DFT results

WSe2, 6 layers, stacked AbA BcB CaC BcB CaC BcB, sites lettered from the bottom, anions in capitals by DFT-LDA (remark: not checked against measurements) -> spacing between the facing atomic planes of layers 1 and 2 (from the bottom) 3.076 Å, spacing between the facing atomic planes of layers 2 and 3 (from the bottom) 3.086 Å, spacing between the facing atomic planes of layers 3 and 4 (from the bottom) 3.089 Å, spacing between the facing atomic planes of layers 4 and 5 (from the bottom) 3.087 Å, spacing between the facing atomic planes of layers 5 and 6 (from the bottom) 3.077 Å